DFT results

anatase TiO2 [I41/amd], Ni on Ti's site, charge +1, spin 1/2, about Cs symmetry, nucleus: Ti with 6 O at 1.87 to 2.39 Å, 2.39 Å from the atom with the most spin / r2SCAN on HSE06 geometries (remark: hardly checked against measurements for such a metal; a lower, rearranged state exists; in a test radical the isotropic part was over 25% off the all-electron value) / A_iso(⁴⁷Ti): 1.71 MHz / axial component of the ⁴⁷Ti hyperfine tensor, (A∥ − a_iso)/2: 0.07 MHz
ZrHfO4 [Pc], titanium–hydrogen defect pair (Ti_Hf–H_i), polar orthorhombic phase, Hf and Zr in alternate (001) planes, charge -3, spin 1, about C1 symmetry, nucleus: Ti with 7 O at 2.18 to 2.42 Å, part of the defect and with the most spin / r2SCAN on HSE06 geometries (remark: transition-metal guests' couplings missed their lab check; much of the isotropic part may be the PAW potential's error; the orbital term is left out, and may be large; in a test radical the isotropic part was over 25% off the all-electron value) / A_iso(⁴⁷Ti): 19.3 MHz
HfSiO4 [I41/amd], Ti on Hf's site next to a vacancy of O, charge -2, spin 1, about Cs symmetry, nucleus: Ti with 6 O at 2.21 to 2.55 Å, part of the defect and with the most spin / r2SCAN on HSE06 geometries (remark: transition-metal guests' couplings missed their lab check; much of the isotropic part may be the PAW potential's error; the orbital term is left out, and may be large; in a test radical the isotropic part was over 25% off the all-electron value) / A_iso(⁴⁷Ti): 14.7 MHz
tetragonal TiSrO3, titanium-site cadmium (Cd_Ti), charge -1, spin 1/2, about C1 symmetry, nucleus: Ti with 6 O at 1.87 to 2.05 Å, 2.02 Å from the atom with the most spin / r2SCAN on HSE06 geometries (remark: this charge is never the stable one; some of the distortion may be the host's own; in a test radical the isotropic part was over 25% off the all-electron value) / A_iso(⁴⁷Ti): 5.60 MHz / axial component of the ⁴⁷Ti hyperfine tensor, (A∥ − a_iso)/2: 0.17 MHz
4H-SiC [P63mc], Ti on Si's site next to interstitial H, 4H polytype, charge 0, spin 1/2, on the quasi-cubic site of Si, about Cs symmetry, nucleus: Ti with 1 H at 1.78 Å and 5 C at 1.98 to 2.55 Å, part of the defect and with the most spin / r2SCAN on HSE06 geometries (remark: transition-metal guests' couplings missed their lab check; this charge is never the stable one; much of the isotropic part may be the PAW potential's error; the orbital term is left out, and may be large; in a test radical the isotropic part was over 25% off the all-electron value) / A_iso(⁴⁷Ti): 22.8 MHz
MgO, magnesium-site titanium (Ti_Mg), charge +1, spin 1/2, about D4h symmetry, nucleus: Ti with 6 O at 2.01 to 2.09 Å, part of the defect and with the most spin / DD-PBE0 on HSE06 geometries (remark: transition-metal guests' couplings missed their lab check; much of the isotropic part may be the PAW potential's error; the orbital term is left out, and may be large) / A_iso(⁴⁷Ti): 45.1 MHz
monoclinic ZrO2, nitrogen–titanium defect pair (N_O–Ti_Zr), charge 0, spin 1/2, on the O site with 3 Zr at a mean 2.09 Å, about C1 symmetry, nucleus: Ti with 6 O at 1.86 to 2.35 Å and 1 N at 1.96 Å, part of the defect, 1.96 Å from the atom with the most spin / HSE06 (remark: transition-metal guests' couplings missed their lab check; this charge is never the stable one; much of the isotropic part may be the PAW potential's error; the orbital term is left out, and may be large) / A_iso(⁴⁷Ti): 4.25 MHz
monoclinic HfO2, titanium–nitrogen defect pair (Ti_Hf–N_i), charge 0, spin 1/2, about C1 symmetry, nucleus: Ti with 7 O at 1.94 to 2.54 Å and 1 N at 2.04 Å, part of the defect, 2.04 Å from the atom with the most spin / DD-PBE0 on HSE06 geometries (remark: transition-metal guests' couplings missed their lab check; this charge is never the stable one; much of the isotropic part may be the PAW potential's error; the orbital term is left out, and may be large) / A_iso(⁴⁷Ti): 1.94 MHz